{"compound": "BrFNa", "space_group": "I4/mmm", "method": "LDA", "volume per atom [A^3/atom]": 17.9}
{"compound": "GeN4OSeSi3", "space_group": "P1", "system": "+1.5% biaxial strain in the (100) plane", "method": "r2SCAN", "remark": "doubtful", "harmonic average of the effective mass of holes over crystal directions [m_0]": 3.507}
{"compound": "AlCr4CuS8", "space_group": "F-43m", "system": "+0.75% biaxial strain in the (001) plane", "method": "PBE", "volume per atom [A^3/atom]": 17.8}
{"compound": "indium monoselenide", "system": "sheet, -1.5% biaxial strain in its plane", "method": "TPSS", "CBM effective mass [m_0]": 0.20}